Computed values

B20 RuGe(110) (No. 198) by r²SCAN => surface energy 1.8 J/m2
IrV2C (No. 194) by r²SCAN => bulk modulus K 293 GPa